PdSeS in C2/m, No. 12 by r²SCAN -> interband onset 0.76 eV, sunlight absorbed by an opaque piece 55 %, daylight through a 10 nm film 30 %, width of hyperbolic range 0.00 eV, mean interband ε2 from 800 to 2500 nm 8.9
Sr3Pd6Sn2 in Im-3m, No. 229 by r²SCAN -> electrons outside the atoms per formula unit 0.04
Mn5Ti(PO4)6 in P1 by r2SCAN+U -> mean Bader charge (Mn) 1.88 e, mean Bader charge (Ti) 2.49 e, mean Bader charge (P) 3.90 e, mean Bader charge (O) -1.47 e
SrLaMgIn in P4mm, No. 99 by r²SCAN -> nearest neighbours (La–In) 3.40 Å, nearest neighbours (La–Mg) 3.48 Å, nearest neighbours (Sr–In) 3.54 Å
Y4AlTe3 in Cmmm, No. 65 by r2SCAN+rVV10 -> electrons per atom (filled shells, Y 4d) 2.1, band centre from the Fermi level (filled shells, Y 4d) -2.77 eV, electrons per atom (filled shells, Al 3p) 2.6, band centre from the Fermi level (filled shells, Al 3p) -1.21 eV, electrons per atom (filled shells, Te 5s) 1.6, band centre from the Fermi level (filled shells, Te 5s) -12.55 eV
Hf6NbIn5 in Cmmm, No. 65 by r²SCAN -> permittivity at 633 nm (ε1) 3.4, permittivity at 633 nm (ε2) 21
LaSn3Se6 in P21/m by r2SCAN+rVV10 -> mean Bader charge (La) 1.82 e, mean Bader charge (Sn) 1.11 e, mean Bader charge (Se) -0.86 e
NbNi2Ir in Cmcm, No. 63 by r²SCAN -> interband ε2 (0.5 eV) 42, interband ε2 (0.75 eV) 38, interband ε2 (1 eV) 48, interband ε2 (1.25 eV) 52, interband ε2 (1.5 eV) 48, interband ε2 (2 eV) 41